Within PET-OMat-S (machine-learned potential), TiFe₆Ge₄Si₂ [P6/mmm, no. 191] (+3% uniaxial strain along [1-100]) is found to have a volume per atom of 13.0 Å^3/atom.
MoRh2Ga [I4/mmm] was studied in TPSS, where its D(E) averaged from about 0.2 eV below to about 0.2 eV above EF equals 0.894 states/eV per atom and its average vF equals 2.911 10⁵ m/s.
In experiments on unstrained Pt0.5Ni0.5 (alloy, disordered fcc, Fm-3m), the band gap is 0 eV (a metal, no gap). L10 NiPt (+3% shear strain between [001] and [100]) was studied in GGA-PBEsol, where its calculated E_gap equals 0.00 eV.
Within r2SCAN meta-GGA, Co₄PtRh₃ [R3m, no. 160] (at 10 GPa) is found to have a unit-cell parameter a of 2.607 Å, a cell parameter along the c axis of 50.01 Å, a density ρ of 12.51 g/cm3, a mean NN distance of 2.487 Å, a minimum first-shell distance around Pt of 2.607 Å and a distance from platinum to the furthest atom in its first coordination sphere of 2.795 Å.
Ba₃In₂Ge₄ [C2/m, no. 12] was studied in r2SCAN meta-GGA, where its volume per atom equals 29.3 Å^3/atom.
Rh₅CuAl₆ [Cmmm, no. 65] was studied in HSE06 hybrid DFT, where its ΔHf equals -1.15 eV per atom.
Within HSE06 hybrid DFT, tetragonal BFO (+2.4% uniaxial strain along [110], other dimensions held) is found to have a calculated E_gap of 2.89 eV.
Mn3S2Se [P63mc] was studied in revTPSS, where its total magnetic moment per atom equals 2.50 μ_B/atom.
Within r2SCAN meta-GGA, Ti₆O [P-31c, no. 163] (+3.6% biaxial strain in the (10-10) plane) is found to have a D(E) averaged from about 0.4 eV below to about 0.4 eV above EF of 0.828 states/eV per atom, an energy difference ΔE with respect to the unstrained lattice of 22.98 meV atom⁻¹ and a mean in-plane stress σ∥ (positive = tensile) of 7.198 GPa.
Within GGA-PBEsol, W3Si2 [P4/mbm] is found to have a volume per atom of 14.2 Å^3/atom.
Y₂ZnPtO₆ [C2/m, no. 12] was studied in GGA-PBEsol, where its ΔHf equals -2.29 eV per atom.
Within PET-OMat-S (machine-learned potential), Mn₂Pb₃Se₃Te₂ [R-3m, no. 166] is found to have a min. optical phonon freq. at Γ (imag. as negative) of 23.14 cm-1.
Within PBEsol+DMFT, Fe5Si [P-62m] (+1% biaxial strain in the (0001) plane) is found to have a calculated E_gap of 0.00 eV.
In experiments on unstrained CdSiP2 (chalcopyrite, I-42d), the band gap is 2.2 eV (298 K). Within GW (G0W0 from r2SCAN), chalcopyrite cadmium silicon phosphide (-1.6% uniaxial strain along [110]) is found to have a calculated E_gap of 2.09 eV.
Within HSE12, SrPb₃Ti₄O₁₂ [Amm2, no. 38] is found to have a calculated E_gap of 3.43 eV.
Within r2SCAN meta-GGA, CsKIn₂F₆ [R3, no. 146] (+0.8% biaxial strain in the (10-10) plane) is found to have a cell parameter along the c axis of 15.66 Å, a density ρ of 4.324 g/cm3, a mean NN distance of 2.291 Å, a minimum first-shell distance around F of 2.089 Å, a distance from fluorine to the furthest atom in its first coordination sphere of 2.105 Å and an out-of-plane strain normal to (10-10) of -0.946 %.